DFT results

Formula & Space group & System & Method & Remark & Result \\
\hline
Ag$_2$BaGeSe$_4$ & No. 23 & positive charge carriers (holes) & r2SCAN + spin-orbit coupling & The undoped crystal's own electrons and holes change the coefficient by 10 μV/K or more up to 10¹⁸ per cm³ at 600 K and up to 10¹⁹ at 900 K, and the second set's often at heavier doping and lower temperature too. Those values hang on the gap, and on giving electrons and holes the same relaxation time. r2SCAN usually makes a gap too narrow. HSE06 gives these bands a gap of 0.93 eV & maximum power factor divided by relaxation time at 300 K 2.6 ×10¹⁰ W/(m K² s); maximum power factor divided by relaxation time at 600 K 7.3 ×10¹⁰ W/(m K² s); maximum power factor divided by relaxation time at 900 K 13 ×10¹⁰ W/(m K² s) \\
RuZrCaO$_6$ & No. 163 & at 300 K & DFT (r2SCAN) & - & a-axis phonon thermal conductivity κ$_{ph}$ 3.1 W m⁻¹ K⁻¹; b-direction phonon thermal conductivity k$_{ph}$ 3.1 W m⁻¹ K⁻¹; lattice thermal conductivity along [001] 2.1 W m⁻¹ K⁻¹ \\